crystal & symmetry & case & functional & result \\
\hline
CdHgSe2 (cadmium mercury selenide) & P1 & neutral Se-site vacancy (site 4 of 6), 24-atom simulation cell & PBEsol0 & calculated widest gap near the Fermi level 1.930 eV; calculated gap between filled and empty levels 1.930 eV \\
BaPtSi3 (barium platinum silicide) & I4mm & (100) facet, t_film = 6.6 Å & AM05 & work function 3.3 eV \\
L11 PtPd & R-3m & Pb substituting for Pt, 1 in 16 & PET-OMAD-S (machine-learned potential) & substitution energy -0.2 eV \\
SnGe9Si2 & P3m1 & - & PBE0 & calculated widest gap near the Fermi level 0.708 eV; calculated gap between filled and empty levels 0.708 eV \\
RuIr & R-3m & - & PBEsol & volume 14 Å³ per atom \\
GeSiO4 & P2_1 & (001) facet, t_film = 7.0 Å & MACE-MPA-0 (machine-learned potential) & surface energy 1.4 J/m² \\
Ti8C5 (titanium carbide) & R-3m & P-for-C substitution (site 2 of 3), substitution level 1/10 & PET-MAD-S 1.6 (machine-learned potential) & substitution energy 0.4 eV \\
Ga2AlPAs2 & I-4m2 & (100) facet, t_film = 4.0 Å & revPBE+D3 & ionization energy 5.2 eV \\